{"formula": "TiGaAl", "sg": "I41/amd", "xc": "PET-OMat-S (machine-learned potential)", "atomic volume [A^3/atom]": 15.9}
{"formula": "Hf3PdCoCuAl3", "sg": "P-6", "xc": "PBEsol", "atomic volume [A^3/atom]": 15.9}
{"formula": "Hg2Mo2Ni3Ir", "sg": "I4mm", "xc": "r2SCAN", "atomic volume [A^3/atom]": 14.6}
{"formula": "V5Ta", "sg": "P2/m", "xc": "PBEsol+SOC", "atomic volume [A^3/atom]": 13.8}
{"formula": "Pt5IrMo2", "sg": "Amm2", "xc": "MACE-MPA-0 (machine-learned potential)", "atomic volume [A^3/atom]": 15.1}
{"formula": "PtAuSn4", "sg": "P4/mmm", "xc": "r2SCAN", "atomic volume [A^3/atom]": 24.0}
{"formula": "PbCGe2Si6", "sg": "Cm", "xc": "GFN1-xTB (tight binding)", "atomic volume [A^3/atom]": 21.0}
{"formula": "Cu4I3Cl", "sg": "P-43m", "xc": "GFN1-xTB (tight binding)", "atomic volume [A^3/atom]": 27.4}
{"formula": "NbTaZr", "sg": "Cm", "xc": "PBEsol", "atomic volume [A^3/atom]": 18.9}
{"formula": "SnGe5Se3Te3", "sg": "Cm", "xc": "PET-OMat-S (machine-learned potential)", "atomic volume [A^3/atom]": 27.0}
{"formula": "AgCu4Pd2", "sg": "Cm", "xc": "PET-OMat-S (machine-learned potential)", "atomic volume [A^3/atom]": 13.7}
{"formula": "MgPbSSe", "sg": "P2/m", "xc": "MACE-MPA-0 (machine-learned potential)", "atomic volume [A^3/atom]": 24.0}